DD-RSH-CAM predicts that Re on Cd's site in wurtzite CdSe [P63mc] has an emission linewidth at 300 K for hole capture by the 0 charge state of 0.38 eV. hybrid DFT (HSE06) predicts that a substitutional palladium impurity at the gallium site (Pd$_\text{Ga}$) in cubic Al3 Ga1 P4 [P$\bar{4}$3m, #215] (ordered phase of the alloy) has a PL band width W(300 K) for electron capture by the 0 state of 0.26 eV. DD-RSH-CAM predicts that Be on Ge's site in α-quartz GeO2 [P3121] has a PL band width W(300 K) for electron capture by the 0 state of 0.83 eV. hybrid DFT (HSE06) gives a substitutional tin impurity at the selenium site (Sn$_\text{Se}$) in cubic Mg1 Se4 Zn3 [P$\bar{4}$3m, #215] (ordered phase of the alloy) (remark: a charge may not be stable) a PL band width W(300 K) for electron capture by the +1 state of 0.39 eV. DD-RSH-CAM gives a substitutional calcium impurity at the zirconium site (Ca$_\text{Zr}$) in tetragonal O4 Si1 Zr1 [I4$_1$/amd, #141] (remark: a charge may not be stable) a PL band width W(300 K) for electron capture by the -1 state of 0.86 eV. DD-RSH-CAM predicts that a substitutional molybdenum impurity at the tantalum site (Mo$_\text{Ta}$) in Aurivillius-phase SrBi$_2$Ta$_2$O$_9$ [Cmc2$_1$, #36] has an emission linewidth at 300 K for hole capture by the 0 charge state of 0.76 eV. hybrid DFT (HSE06) predicts that a substitutional germanium impurity at the zinc site (Ge$_\text{Zn}$) in tetragonal Mg1 Se2 Zn1 [P$\bar{4}$m2, #115] (ordered phase of the alloy) (remark: a charge may not be stable) has an emission linewidth at 300 K for hole capture by the 0 charge state of 0.39 eV. DD-RSH-CAM predicts that Pb on Zn's site in Zn4SeS3 [P-43m] (an ordered alloy) has a PL band width W(300 K) for electron capture by the +1 state of 0.41 eV. DD-RSH-CAM gives Rh on Al's site in YAl3N4 [Cm] (an ordered alloy, on the 2a site with 4 N neighbours at a mean 1.95 Å) an emission linewidth at 300 K for hole capture by the -1 charge state of 0.57 eV. DD-RSH-CAM gives a substitutional palladium impurity at the titanium site (Pd$_\text{Ti}$) in anatase TiO$_2$ an emission linewidth at 300 K for hole capture by the -1 charge state of 0.73 eV. hybrid DFT (HSE06) gives a substitutional cobalt impurity at the hafnium site (Co$_\text{Hf}$) in tetragonal Hf1 O2 [P4$_2$/nmc, #137] (remark: this method missed its lab check on levels) a PL band width W(300 K) for electron capture by the -1 state of 0.72 eV. hybrid DFT (HSE06) predicts that a substitutional vanadium impurity at the titanium site in cubic perovskite SrTiO$_3$ (remark: this method missed its lab check on levels) has an emission linewidth at 300 K for hole capture by the 0 charge state of 0.70 eV.